First-principles data

Q: What does rVV10 give for rhombohedral Ca<sub>2</sub>HgI<sub>4</sub> (space group No. 166)?
A: The formation energy from the elements is -1.67 eV atom⁻¹.

Task: estimate the rev-vdW-DF2 result for tetragonal Y<sub>3</sub>Hg<sub>2</sub>Ga (space group No. 123).
Answer: formation energy from the elements -0.60 eV atom⁻¹

Task: estimate the DFT (r2SCAN) result for tetragonal LiFeCl<sub>4</sub> (space group No. 82).
Answer: formation energy from the elements -1.43 eV atom⁻¹

Task: estimate the PET-MAD-S 1.6 (machine-learned potential) result for LiZrIrGe (space group F-43m).
Answer: formation energy from the elements -0.71 eV atom⁻¹

Task: estimate the DFT (PBEsol) result for tetragonal MgTi<sub>2</sub>Au<sub>3</sub> (space group No. 123).
Answer: formation energy from the elements -0.46 eV atom⁻¹

Q: What does DFT (PBEsol) give for ZrGe2CuN (space group P4/mmm)?
A: The formation energy from the elements is 0.01 eV atom⁻¹.

Q: What does DFT (PBEsol) give for tetragonal Ti<sub>5</sub>WSb<sub>2</sub> (space group No. 115)?
A: The formation energy from the elements is -0.35 eV atom⁻¹.

Q: What does PET-MAD-S 1.6 (machine-learned potential) give for triclinic CsMgBeBr<sub>5</sub> (space group No. 1)?
A: The formation energy from the elements is -1.71 eV atom⁻¹.

Task: estimate the SevenNet-0 (machine-learned potential) result for ZrCuGa (space group P-6m2) (remark: doubtful: it relaxed to a cell whose proportions differ from the given one's by over 8%).
Answer: formation energy from the elements -0.44 eV atom⁻¹

Q: What does DFT (PBEsol) give for tetragonal B<sub>4</sub>P<sub>2</sub>BiSb (space group No. 115)?
A: The formation energy from the elements is 0.23 eV atom⁻¹.

Task: estimate the r2SCAN+SOC result for SrLaAg2Pb2 (space group P-3m1).
Answer: formation energy from the elements -0.56 eV atom⁻¹

Q: What does DFT (PBEsol) give for trigonal AlAgSeS (space group No. 156)?
A: The formation energy from the elements is -0.62 eV atom⁻¹.

Task: estimate the DFT (PBEsol) result for trigonal Sc<sub>3</sub>HfSn<sub>2</sub>C<sub>2</sub> (space group No. 156).
Answer: formation energy from the elements -0.80 eV atom⁻¹

Task: estimate the SCAN result for Ta2Nb2CN (space group Pm) (remark: doubtful: it includes the strain energy of another functional's geometry).
Answer: formation energy from the elements -0.78 eV atom⁻¹

Q: What does DFT (r2SCAN) give for trigonal ordered MgS<sub>0.25</sub>Te<sub>0.75</sub> (space group No. 156)?
A: The formation energy from the elements is -1.17 eV atom⁻¹.

Q: What does hybrid DFT (HSE06) give for trigonal Ag<sub>3</sub>AlGa<sub>2</sub>Se<sub>6</sub> (space group No. 157)?
A: The formation energy from the elements is -0.49 eV atom⁻¹.

Task: estimate the PET-OMat-S (machine-learned potential) result for trigonal Ga<sub>3</sub>PSb<sub>2</sub> (space group No. 156).
Answer: formation energy from the elements -0.17 eV atom⁻¹

Q: What does r2SCAN+SOC give for cubic MgYIr<sub>4</sub> (space group No. 216)?
A: The formation energy from the elements is -0.62 eV atom⁻¹.

Task: estimate the SevenNet-0 (machine-learned potential) result for CoNi5 (space group P-62m).
Answer: formation energy from the elements 0.03 eV atom⁻¹

Task: estimate the SOGGA result for rhombohedral Ra<sub>2</sub>LaSbO<sub>6</sub> (space group No. 148).
Answer: formation energy from the elements -2.65 eV atom⁻¹

Q: What does BLYP give for YRu2Cu2C (space group P4/mmm) (remark: doubtful: it includes the strain energy of another functional's geometry)?
A: The formation energy from the elements is -0.13 eV atom⁻¹.

Q: What does PET-OMat-S (machine-learned potential) give for orthorhombic InGa<sub>2</sub>N<sub>3</sub> (space group No. 44)?
A: The formation energy from the elements is -0.30 eV atom⁻¹.

Q: What does DFT (PBEsol) give for monoclinic Cu<sub>2</sub>ZnSnSeSTe<sub>2</sub> (space group No. 8)?
A: The formation energy from the elements is -0.27 eV atom⁻¹.

Task: estimate the DFT (r2SCAN) result for orthorhombic WMoIrPt (space group No. 47).
Answer: formation energy from the elements -0.28 eV atom⁻¹

Q: What does DFT-LDA give for Zr4GaC2S (space group P-6m2)?
A: The formation energy from the elements is -1.24 eV atom⁻¹.

Task: estimate the DFT-LDA result for monoclinic YSc<sub>2</sub>In<sub>3</sub>Se<sub>6</sub> (space group No. 12) (remark: doubtful: it includes the strain energy of another functional's geometry).
Answer: formation energy from the elements -1.20 eV atom⁻¹

Q: What does DFT (r2SCAN) give for Cu2NiPbO4 (space group P2/m) (remark: not the ground state)?
A: The formation energy from the elements is -0.85 eV atom⁻¹.

Q: What does PET-MAD-S 1.6 (machine-learned potential) give for orthorhombic HfZr<sub>2</sub>Rh<sub>6</sub>Ga<sub>3</sub> (space group No. 71)?
A: The formation energy from the elements is -0.93 eV atom⁻¹.

Q: What does PET-OMat-S (machine-learned potential) give for tetragonal Y<sub>4</sub>Co<sub>4</sub>SiGe<sub>3</sub> (space group No. 107)?
A: The formation energy from the elements is -0.69 eV atom⁻¹.

Task: estimate the DFT (r2SCAN) result for orthorhombic TiPSe (space group No. 71).
Answer: formation energy from the elements -1.06 eV atom⁻¹

Q: What does DFT (PBEsol) give for tetragonal NiAg<sub>4</sub> (space group No. 87)?
A: The formation energy from the elements is 0.14 eV atom⁻¹.

Task: estimate the MS2 result for tetragonal BaMg<sub>2</sub>Cu<sub>2</sub> (space group No. 139) (remark: doubtful: it includes the strain energy of another functional's geometry).
Answer: formation energy from the elements 0.01 eV atom⁻¹